{"compound": "TaTiSr₂O₆", "space_group": "P1̄", "method": "r2SCAN+U", "Ti 3d PDOS per atom integrated over occupied states": 2.1, "occupied Ti 3d band center relative to the valence band maximum [eV]": -3.72, "Ta 5d PDOS per atom integrated over occupied states": 2.4, "occupied Ta 5d band center relative to the valence band maximum [eV]": -6.42, "O 2p PDOS per atom integrated over occupied states": 5.1, "occupied O 2p band center relative to the valence band maximum [eV]": -4.95}
{"compound": "CaMgNi4", "space_group": "F-43m", "method": "r2SCAN", "net magnetization [Bohr magnetons per atom]": 0.23}